First-principles data

crystal  symmetry  system  method  result
trigonal Zn3In2S6  P3m1, no. 156  -  r2SCAN and r2SCAN+rVV10  static dielectric constant 12
orthorhombic Bi2ZrO5  Pnma, no. 62  -  r2SCAN meta-GGA  strongest infrared line 292 cm-1; strongest infrared line's intensity 1628 km/mol; total infrared intensity 10915 km/mol; highest polar longitudinal frequency 636 cm-1
tetragonal Na5Nd4Ge4O16F  I-4, no. 82  -  r2SCAN meta-GGA  largest Pockels coefficient 0.68 pm/V; largest n3r 3.82 pm/V; largest n3r over the permittivity along the field 0.24 pm/V
orthorhombic ErSCl  Pmmn, no. 59  p-type conduction  r2SCAN + SOC  Seebeck coefficient at 600 K (doping 1e+18 per cm³) 624 μV/K; Seebeck coefficient at 600 K (doping 1e+19 per cm³) 427 μV/K; Seebeck coefficient at 600 K (doping 1e+20 per cm³) 236 μV/K; Seebeck coefficient at 600 K (doping 1e+21 per cm³) 91 μV/K